Simulation summary

| compound | space group | case | method | remark | result |
|---|---|---|---|---|---|
| triclinic Ge4 Hf3 Sb4 Sc1 | P-1, no. 2 | - | SOGGA | doubtful: it includes the strain energy of another functional's geometry | formation energy -0.61 eV/atom |
| orthorhombic C1 P1 V3 | Cmcm, no. 63 | -0.5% (001) biaxial strain | PBEsol | - | density of states within about 0.2 eV of the Fermi level 0.733 states/eV per atom; energy relative to the unstrained cell 0.671 meV/atom; mean in-plane stress, positive in tension -1.827 GPa |
| tetragonal Cd1 Se5 Sn4 | I4/m, no. 87 | +0.75% (001) biaxial strain | PET-OMAD-S (machine-learned potential) | - | energy relative to the unstrained cell 1.226 meV/atom; mean in-plane stress, positive in tension 1.018 GPa |
| FeSnPb | Ima2 | spins alternating (110) planes | HSE06 | doubtful: the cell isn't fully relaxed | density of states within about 0.4 eV of the Fermi level 0.481 states/eV per atom; largest spin moment on one atom 3.257 μB; energy relative to the ferromagnetic start 227.2 meV per Fe atom |
| Cd3PCl3 | Pm | - | PBEsol | - | computed smallest direct gap 1.128 eV |
| rhombohedral F6 K1 U1 | R-3, no. 148 | - | HSE06 | - | volume 17.3 Å³/atom |
| orthorhombic Al2 Co4 Ga1 Mn1 | Pmmm, no. 47 | - | PBEsol | - | net magnetic moment 0.54 μB/atom |
| Fe6GaAl | P4/mmm | - | rMS-RPBEl | - | volume 12.0 Å³/atom |